Q: What does r2SCAN give for Al diffusion along the coincidence interface of Cu(111) with W(110) (10:8 coincidence cell, rotation angle 5.3°, W strained by -0.3% and -2.3%) (remark: this method missed its lab check; an idealized interface)?
A: The diffusion barrier of the Al_CuV_Cu pair along [-101] is 1.02 eV and the diffusion barrier of the Al_CuV_Cu pair along [1-21] is 0.92 eV.

Task: estimate the RPBE result for Al diffusion along the coincidence interface of Cu(001) with TiN(001) (matched at 13:9 surface cells, rotated by 33.7°, TiN strained by 1.5% and 1.5%) (remark: the same calculation in r2SCAN missed its lab check; an idealized interface).
Answer: diffusion barrier of the Al_CuV_Cu pair along [110] 0.77 eV, diffusion barrier of the Al_CuV_Cu pair along [-110] 0.77 eV, energy barrier for Al interstitial or interstitialcy migration along [110] 0.94 eV and energy barrier for Al interstitial or interstitialcy migration along [-110] 0.94 eV

Task: estimate the PBEsol result for Al diffusion along the Σ13 (510)[001] symmetric tilt grain boundary in fcc Cu (remark: the same calculation in r2SCAN missed its lab check).
Answer: diffusion barrier of the Al_CuV_Cu pair along [001] 0.82 eV, diffusion barrier of the Al_CuV_Cu pair along [1-50] 1.64 eV and energy barrier for Al interstitial or interstitialcy migration along [001] 0.55 eV

Q: What does PBEsol give for Al diffusion along the coincidence interface of Cu(111) with Al-terminated wurtzite AlN(0001) (coincidence-site match of 13:9 surface cells, θ = 13.9°, AlN strain -2.2%, -2.2%) (remark: the same calculation in r2SCAN missed its lab check; an idealized interface)?
A: The diffusion barrier of the Al_CuV_Cu pair along [-101] is 0.71 eV and the diffusion barrier of the Al_CuV_Cu pair along [1-21] is 0.71 eV.